Simulation summary

We ran revPBE on ScMg₂ in I4₁/amd and found that its density of states within about 0.4 eV of the Fermi level is 0.862 states/eV per atom.

We ran SevenNet-l3i5 (machine-learned potential) on ordered Ga₀.₂₅Al₀.₇₅N in P4̄3m and found that its bulk modulus is 189 GPa.

In experiments on MnCo2Si (Fm-3m), the ordered moment is 3.6 μB (L21, for Mn). When Heusler MnCo2Si in Fm-3m is calculated with WC, the density of states within about 0.2 eV of the Fermi level is 0.302 states/eV per atom, the mean Fermi velocity is 5.158 10⁵ m/s, the spin polarisation near the Fermi level is 98.43 % and the largest spin moment on one atom is 2.858 μB.

When hexagonal diamond Si in P6₃/mmc (+1.2% [11̄00] uniaxial strain) is calculated with modified Tersoff (force field), the lowest optical phonon at the zone centre (negative if imaginary) is 188.2 cm⁻¹.